DFT results

silicon (Si), Ta in an interstitial position, charge +1, spin 1, about C3v symmetry, nucleus: Si with 4 Si at 2.35 to 2.44 Å and 1 Ta at 2.75 Å, 2.75 Å from the atom with the most spin, mean of 3 alike by r2SCAN on HSE06 geometries (remark: the ground state is unsure; sensitive to the k-mesh; the isotropic part lacks core polarization) => ²⁹Si Fermi contact term -8.35 MHz, axial spin-dipolar term b of the ²⁹Si A-tensor (A∥ = a_iso + 2b) -7.31 MHz